Calculated properties

Mo3Si [Pm-3n, No. 223] was studied in PBEsol + non-self-consistent spin-orbit coupling on rescaled r2SCAN geometries (remark: not checked against measurements), where its bulk ballistic conductance per unit area along [010] at room temperature equals 0.805 ×10¹⁵ S/m². Within r2SCAN meta-GGA, RhAl [Pm-3m] (remark: not checked against measurements) is found to have a bulk ballistic conductance per unit area along [1-21] at room temperature of 0.426 ×10¹⁵ S/m². IrAl [Pm-3m, No. 221] was studied in r2SCAN meta-GGA (remark: not checked against measurements), where its bulk ballistic conductance per unit area along [011] at room temperature equals 0.306 ×10¹⁵ S/m². Within PBEsol on rescaled r2SCAN geometries, WSi2 [I4/mmm, No. 139] (remark: not checked against measurements) is found to have a bulk ballistic conductance per unit area along [110] at room temperature of 0.138 ×10¹⁵ S/m². Within r2SCAN meta-GGA, RuAl [Pm-3m, No. 221] (remark: not checked against measurements) is found to have a bulk ballistic conductance per unit area along [1-21] at room temperature of 1.37 ×10¹⁵ S/m². Within r2SCAN meta-GGA, Cu3Al [Pmmn, No. 59] (in the setting with a < b) (remark: not checked against measurements) is found to have a bulk ballistic conductance per unit area along [010] at room temperature of 0.942 ×10¹⁵ S/m². Al3Sc [Pm-3m, No. 221] was studied in r2SCAN meta-GGA (remark: not checked against measurements), where its bulk ballistic conductance per unit area along [010] at room temperature equals 0.581 ×10¹⁵ S/m². Co [Fm-3m, No. 225] was studied in RPBE on rescaled PBEsol geometries (remark: not checked against measurements), where its bulk ballistic conductance per unit area along [111] at room temperature equals 1.56 ×10¹⁵ S/m². Cu [Fm-3m, No. 225] was studied in RPBE on rescaled r2SCAN geometries (remark: not checked against measurements), where its bulk ballistic conductance per unit area along [110] at room temperature equals 1.12 ×10¹⁵ S/m². Within PBEsol on rescaled r2SCAN geometries, TaAs [I41md, No. 109] (remark: not checked against measurements) is found to have a bulk ballistic conductance per unit area along [1-10] at room temperature of 0.0438 ×10¹⁵ S/m². Within PBEsol + non-self-consistent spin-orbit coupling on rescaled r2SCAN geometries, Os [P63/mmc, No. 194] (remark: not checked against measurements) is found to have a bulk ballistic conductance per unit area along [1-210] at room temperature of 1.13 ×10¹⁵ S/m². Within PBEsol + non-self-consistent spin-orbit coupling on rescaled r2SCAN geometries, Ru [P63/mmc, No. 194] (remark: not checked against measurements) is found to have a bulk ballistic conductance per unit area along [0001] at room temperature of 1.66 ×10¹⁵ S/m². Within PBEsol + non-self-consistent spin-orbit coupling on rescaled r2SCAN geometries, MoSi2 [I4/mmm] (remark: not checked against measurements) is found to have a bulk ballistic conductance per unit area along [1-1-1] at room temperature of 0.155 ×10¹⁵ S/m². Within PBEsol on rescaled r2SCAN geometries, Ir [Fm-3m, No. 225] (remark: not checked against measurements) is found to have a bulk ballistic conductance per unit area along [111] at room temperature of 1.93 ×10¹⁵ S/m². Within RPBE on rescaled r2SCAN geometries, TiN [Fm-3m, No. 225] (remark: not checked against measurements) is found to have a bulk ballistic conductance per unit area along [111] at room temperature of 1.29 ×10¹⁵ S/m². NbP [I41md, No. 109] was studied in PBEsol + non-self-consistent spin-orbit coupling on rescaled r2SCAN geometries (remark: not checked against measurements), where its bulk ballistic conductance per unit area along [11-1] at room temperature equals 0.0353 ×10¹⁵ S/m². Within PBEsol + non-self-consistent spin-orbit coupling on rescaled r2SCAN geometries, RuSi [Pm-3m, No. 221] (remark: not checked against measurements) is found to have a bulk ballistic conductance per unit area along [011] at room temperature of 0.431 ×10¹⁵ S/m². MoP [P-6m2, No. 187] was studied in PBEsol on rescaled r2SCAN geometries (remark: not checked against measurements), where its bulk ballistic conductance per unit area along [2-1-10] at room temperature equals 0.628 ×10¹⁵ S/m². ZrN [Fm-3m, No. 225] was studied in RPBE on rescaled r2SCAN geometries (remark: not checked against measurements), where its bulk ballistic conductance per unit area along [10-1] at room temperature equals 1.11 ×10¹⁵ S/m². Within PBEsol + non-self-consistent spin-orbit coupling on rescaled r2SCAN geometries, RhSi [Pnma, No. 62] (remark: not checked against measurements) is found to have a bulk ballistic conductance per unit area along [010] at room temperature of 0.375 ×10¹⁵ S/m². TaN [P-6m2, No. 187] was studied in RPBE on rescaled r2SCAN geometries (remark: not checked against measurements), where its bulk ballistic conductance per unit area along [10-10] at room temperature equals 0.0413 ×10¹⁵ S/m². Within RPBE on rescaled r2SCAN geometries, CoSi [P213, No. 198] (remark: not checked against measurements) is found to have a bulk ballistic conductance per unit area along [001] at room temperature of 0.0754 ×10¹⁵ S/m². Within PBEsol + non-self-consistent spin-orbit coupling on rescaled r2SCAN geometries, Pd2Si [P-62m, No. 189] (remark: not checked against measurements) is found to have a bulk ballistic conductance per unit area along [0001] at room temperature of 0.475 ×10¹⁵ S/m². Within PBEsol + non-self-consistent spin-orbit coupling on rescaled r2SCAN geometries, Mo3Al [Pm-3n, No. 223] (remark: not checked against measurements) is found to have a bulk ballistic conductance per unit area along [010] at room temperature of 0.554 ×10¹⁵ S/m². Within PBEsol + non-self-consistent spin-orbit coupling on rescaled r2SCAN geometries, Mo [Im-3m] (remark: not checked against measurements) is found to have a bulk ballistic conductance per unit area along [011] at room temperature of 1.22 ×10¹⁵ S/m². Within RPBE on rescaled r2SCAN geometries, Ag [Fm-3m, No. 225] (remark: not checked against measurements) is found to have a bulk ballistic conductance per unit area along [011] at room temperature of 0.867 ×10¹⁵ S/m². PtSi [Pnma] was studied in r2SCAN meta-GGA (remark: not checked against measurements), where its bulk ballistic conductance per unit area along [001] at room temperature equals 0.391 ×10¹⁵ S/m². Within PBEsol + non-self-consistent spin-orbit coupling, Pt [Fm-3m, No. 225] (remark: not checked against measurements) is found to have a bulk ballistic conductance per unit area along [10-1] at room temperature of 1.76 ×10¹⁵ S/m². TaP [I41md, No. 109] was studied in r2SCAN meta-GGA (remark: not checked against measurements), where its bulk ballistic conductance per unit area along [11-1] at room temperature equals 0.0307 ×10¹⁵ S/m². Within PBEsol on rescaled r2SCAN geometries, IrSi [Pnma, No. 62] (remark: not checked against measurements) is found to have a bulk ballistic conductance per unit area along [10-1] at room temperature of 0.271 ×10¹⁵ S/m². NiSi2 [Fm-3m] was studied in RPBE on rescaled r2SCAN geometries (remark: not checked against measurements), where its bulk ballistic conductance per unit area along [10-1] at room temperature equals 0.595 ×10¹⁵ S/m². WC [P-6m2] was studied in r2SCAN meta-GGA (remark: not checked against measurements), where its bulk ballistic conductance per unit area along [1-100] at room temperature equals 0.264 ×10¹⁵ S/m².